HISS run on UBiTe (P4/nmm), +2% biaxial strain in the (001) plane finished: computed E_gap = 0.00 eV
HSE06 run on rhombohedral ZnPt4Hf2Mg (R-3m), uniaxially strained by +1.2% along [0001] finished: computed E_gap = 0.00 eV
HSEsol run on orthorhombic Ti2LaKO6 (Amm2), constrained to the KLaZr2O6 lattice finished: computed E_gap = 3.81 eV
PBEsol run on orthorhombic Cd2Zn2S3Se (Pmm2) finished: computed E_gap = 1.15 eV